Calculated properties

RuNi in Pmmn was studied in r²SCAN, where its mean spins with what they induce (Ni) equals 0.37 μB.

The 197Au Mössbauer spectrum of V2AuGa in P4/mmm was studied in r²SCAN, where its quadrupole splitting (Au) equals -3.40 mm/s, its field gradient Vzz (Au) equals -32.1 ×10²¹ V/m² and its field gradient's asymmetry (Au) equals 0.00.

Within r²SCAN, NiCo₃Zr₂ in R3̄m is found to have a Curie temperature of 532 K, a spin wave stiffness of 258 meV Å² and an exchange stiffness of 4.1 pJ/m.

IrInBiO₆ in P3̄1c was studied in r²SCAN, where its field gradient Vzz (Ir) equals 4.96 ×10²¹ V/m², its field gradient's asymmetry (Ir) equals 0.32, its quadrupole coupling size (Ir) equals 97.9 MHz and its highest NQR line (Ir) equals 49.8 MHz.

Within r2SCAN with HSE06 band edges, a Ti antisite on the Zr site (Ti_Zr) in Ti₂ZrPb₃O₉ in Pmm2 (in the growth that favours it most) (remark: Its formation energy is below zero at every Fermi level, so either the crystal takes up this defect in bulk, or a competing phase that would limit it isn't listed) is found to have a formation energy with Fermi level at valence band top (charge 0) of -0.31 eV.

Within r²SCAN, the InAlAs₂/a-SrO interface (remark: a learned potential made the glass; this method failed its lab check) is found to have an insulator density of 4.264 g/cm³ and an insulator's optical permittivity of 3.365.

InNi₂O₄ in Fd3̄m was studied in r2SCAN+U, where its plasmonic quality −ε1/ε2 at 633 nm equals 0.56, its sunlight absorbed by an opaque piece equals 71 % and its daylight through a 10 nm film equals 86 %.

Within r2SCAN + SOC, Pt₂RhNi in I4/mmm is found to have an orbital moments (spins along c, Ni) of 0.045 μB, an orbital moments (spins along c, Rh) of 0.045 μB, an orbital moments (spins along c, Pt) of 0.072 μB, an orbital moments (spins along a, Ni) of 0.016 μB, an orbital moments (spins along a, Rh) of 0.044 μB and an orbital moments (spins along a, Pt) of 0.083 μB.

Within GW (G₀W₀@HSE06), ZnBaSbF in P4/nmm is found to have a calculated band gap of 0.53 eV.

Ba2RhPtGa6 in R-3m was studied in r²SCAN, where its field gradient Vzz (Pt) equals 4.98 ×10²¹ V/m² and its field gradient's asymmetry (Pt) equals 0.00.

Within r2SCAN with HSE06 band edges, a Sn substitutional on Bi (Sn_Bi) in BiLuO₃ in C2/c (in the growth that favours it most) is found to have a formation energy with Fermi level at valence band top (charge +1) of -0.63 eV.

Co₅Fe₆WY in Imm2 was studied in r2SCAN + SOC, where its orbital moments (spins along a, Y) equals -0.016 μB, its orbital moments (spins along a, W) equals 0.089 μB, its orbital moments (spins along b, Y) equals -0.009 μB and its orbital moments (spins along b, W) equals 0.067 μB.

NaUI4 in C2/m was studied in HSE06, where its calculated layer band gap equals 2.02 eV.

Within r2SCAN + SOC, Bi₂CrZr₄ in I4/mcm is found to have an orbital moments (spins along c, Zr) of -0.014 μB, an orbital moments (spins along c, Bi) of 0.010 μB, an orbital moments (spins along a, Zr) of -0.016 μB and an orbital moments (spins along a, Bi) of 0.010 μB.

Pt2Au2Zn3 in C2/m was studied in r²SCAN, where its field gradient Vzz (Pt) equals 19.6 ×10²¹ V/m², its field gradient's asymmetry (Pt) equals 0.10, its field gradient Vzz (Au) equals 20.0 ×10²¹ V/m², its field gradient's asymmetry (Au) equals 0.34, its quadrupole coupling size (Au) equals 265 MHz and its highest NQR line (Au) equals 135 MHz.

Within r2SCAN + SOC, Ni6Pt5Cu in Immm is found to have a magnetic anisotropy constant of 0.59 MJ/m³, a magnetic anisotropy energy of 0.095 meV per magnetic atom, a magnetic anisotropy field of 2.8 T, a magnetic hardness parameter of 1.63 and a bound on the energy product of 56 kJ/m³.

Holes in ordered CdTe₀.₂Se₀.₈ in P3m1 was studied in HSE06 + SOC, where its highest power factor over relaxation time (300 K) equals 1.5 ×10¹⁰ W/(m K² s), its highest power factor over relaxation time (600 K) equals 3.6 ×10¹⁰ W/(m K² s) and its highest power factor over relaxation time (900 K) equals 5.9 ×10¹⁰ W/(m K² s).

Holes in cubic PtK₂Br₆ was studied in HSE06 + SOC, where its highest power factor over relaxation time (300 K) equals 18 ×10¹⁰ W/(m K² s), its highest power factor over relaxation time (600 K) equals 32 ×10¹⁰ W/(m K² s) and its highest power factor over relaxation time (900 K) equals 41 ×10¹⁰ W/(m K² s).

Within HSE06 + SOC, CB electrons in SnSiP₃ in Pnma is found to have a Seebeck coefficient at 300 K (doping 1e+18 per cm³) of 1 μV/K and a Seebeck coefficient at 300 K (doping 1e+19 per cm³) of 1 μV/K.

InPtSb in P4/nmm was studied in r²SCAN, where its field gradient Vzz (Pt) equals -1.48 ×10²¹ V/m² and its field gradient's asymmetry (Pt) equals 0.00.

β-Ca₃N₂ was studied in HSE06 + SOC, where its undoped conductivity over relaxation time (900 K) equals 0.00041 ×10¹⁸ per Ω m s.

La on Ba's site in Ba6SrZr(BO3)6 in R-3 (in the growth that favours it most) was studied in r2SCAN with HSE06 band edges, where its formation energy with Fermi level at valence band top (charge +1) equals -3.24 eV, its formation energy with Fermi level at valence band top (charge 0) equals 1.70 eV, its formation energy with Fermi level at valence band top (charge -2) equals 13.01 eV and its formation energy with Fermi level at valence band top (charge -3) equals 19.36 eV.

Holes in Mg₃Ba₂F₁₀ in C2/m was studied in HSE06 + SOC (remark: The holes are so heavy that they may hop rather than move in bands, which the calculation assumes), where its highest power factor over relaxation time (600 K) equals 3.3 ×10¹⁰ W/(m K² s) and its highest power factor over relaxation time (900 K) equals 3.8 ×10¹⁰ W/(m K² s).

Li3MgHg2 in P-3m1 was studied in r²SCAN, where its quadrupole coupling size (Hg) equals 70.1 MHz and its highest NQR line (Hg) equals 35.1 MHz.